First-principles data

Q: What does GGA-PBEsol give for a neutral Ga vacancy (site 4 of 4) in Ga4SbAs3 in P3m1 (32-atom cell) (remark: doubtful)?
A: The net spin moment of the cell is 0.173 μB and the largest spin moment on one atom is 0.020 μB.

Q: What does revTPSS give for a Bi_Mg center in magnesium chromite (MgCr2O4) in I4_1/amd, tetragonal (1/4 substitution) (remark: doubtful)?
A: The net spin moment of the cell is 0.011 μB and the largest spin moment on one atom is 2.881 μB.